When Re6La4O19 in I23 is calculated with r²SCAN, the LSPR quality factor −ε′/ε″ (λ = 633 nm) is 0.00, the reflectance at 633 nm is 19 %, the average interband ε_2 from 800 to 2500 nm is 7.6, the mean absorption cross section per unit volume of a small sphere in water at wavelengths from 700 to 1350 nm is 8.5 μm² per μm³ and the mean absorption cross section per unit volume of a small sphere in water at wavelengths from 400 to 700 nm is 6.7 μm² per μm³.
When Cr2C in P-31m is calculated with r²SCAN, the LSPR quality factor −ε′/ε″ (λ = 633 nm) is 0.00, the reflectance at 633 nm is 58 %, the average interband ε_2 from 800 to 2500 nm is 37.5, the mean absorption cross section per unit volume of a small sphere in water at wavelengths from 700 to 1350 nm is 3.1 μm² per μm³ and the mean absorption cross section per unit volume of a small sphere in water at wavelengths from 400 to 700 nm is 10.9 μm² per μm³.